Simulation summary

Sn on Ga's site with added H near the interface of amorphous SiO2 on amorphous InGaZnO4 (model 2), 2.5 Å into the amorphous InGaZnO4 from interface 1
functional: DFT-r2SCAN
remark: one site in one model; shallow levels aren't counted; includes a wider rearrangement of the stack
thermodynamically stable charge state for all Fermi levels in the gap of amorphous InGaZnO4: 2 e

V_O defect in the interface region of a-Al2O3 on a-InGaZnO4, 3.9 Å deep in the a-InGaZnO4 layer measured from interface 2, bonded to 3 Ga and 1 Zn
functional: HISS
remark: one site in one model; shallow levels aren't counted; a lower structure may be missing
thermodynamically stable charge state for all Fermi levels in the gap of amorphous InGaZnO4: 2 e